Computed values

HSE06 run on TaHfW₂ (Fm3̄m) finished: density of states within about 0.2 eV of the Fermi energy = 0.870 states/eV per atom, avg. Fermi velocity v_F = 7.138 10⁵ m/s
HSE06 run on Zn₈Sn (I4/mmm) finished: density of states within about 0.2 eV of the Fermi energy = 0.258 states/eV per atom
BEEF-vdW run on In2SnC (P63/mmc) finished: density of states within about 0.2 eV of the Fermi energy = 0.342 states/eV per atom
HSE06 run on YRu₂Cd₃ (P6/mmm), under 5 GPa pressure finished: density of states within about 0.2 eV of the Fermi energy = 0.750 states/eV per atom
r2SCAN run on Zr₂S₃ (C2/m), -1.5% axial strain in the [100] direction finished: density of states within about 0.2 eV of the Fermi energy = 0.459 states/eV per atom, strain energy = 1.770 meV/atom, stress along the uniaxial loading direction (positive for tension) = -1.868 GPa
r²SCAN+SOC run on ditantalum silicide (Ta₂Si) (I4/mcm), +0.8% axial strain in the [110] direction finished: density of states within about 0.2 eV of the Fermi energy = 0.406 states/eV per atom, strain energy = 1.065 meV/atom, stress along the uniaxial loading direction (positive for tension) = 2.739 GPa
r²SCAN+rVV10 run on Nb₅Ni₂ (I4/mmm), under 8 GPa pressure finished: density of states within about 0.2 eV of the Fermi energy = 0.935 states/eV per atom
SCAN+rVV10 run on AgCuBi (I4/mmm), +2.4% uniaxial strain along [100], other dimensions held finished: density of states within about 0.2 eV of the Fermi energy = 0.430 states/eV per atom, strain energy = 3.414 meV/atom, stress along the uniaxial loading direction (positive for tension) = 2.629 GPa
PBEsol run on Sc8Si (I4/mmm), on the lattice of Hf8Si finished: density of states within about 0.2 eV of the Fermi energy = 1.658 states/eV per atom, modulus of rigidity (Hill average) = 32.90 GPa, Young's modulus E in the Hill approximation = 86.76 GPa, c11 = 126.9 GPa, c12 = 44.65 GPa, c13 = 67.52 GPa
SOGGA run on In₄AlN₄Sb (R3m), +1% (0001) biaxial strain finished: density of states within about 0.2 eV of the Fermi energy = 0.153 states/eV per atom
LDA run on Pd₂Zn₃ (P3̄m1), +1% (0001) biaxial strain finished: density of states within about 0.2 eV of the Fermi energy = 0.367 states/eV per atom, strain energy = 2.078 meV/atom, average in-plane stress (tensile positive) = 2.327 GPa
r²SCAN+D3(BJ) run on Ca₂Ir₄InGe₃ (P4̄m2), uniaxially strained by -3.6% along [001], zero transverse strain (remark: doubtful) finished: density of states within about 0.2 eV of the Fermi energy = 0.403 states/eV per atom
optB88-vdW run on TiSSe (Cm) finished: density of states within about 0.2 eV of the Fermi energy = 0.550 states/eV per atom
MS-PBEl run on Cr3Au (Cmmm) (remark: not the ground state; doubtful) finished: density of states within about 0.2 eV of the Fermi energy = 0.852 states/eV per atom, avg. Fermi velocity v_F = 3.459 10⁵ m/s
PBEsol run on Mn₂Pd₃Ni (C2/m), -0.8% axial strain in the [010] direction finished: density of states within about 0.2 eV of the Fermi energy = 0.727 states/eV per atom, spin polarisation near the Fermi level = -14.06 %, max. atomic spin moment m_s = 3.719 μ_B, strain energy = 0.354 meV/atom, stress along the uniaxial loading direction (positive for tension) = -0.947 GPa
SCAN run on TiVO₄ (I4̄m2) finished: density of states within about 0.2 eV of the Fermi energy = 0.530 states/eV per atom, spin polarisation near the Fermi level = 99.97 %, max. atomic spin moment m_s = 1.046 μ_B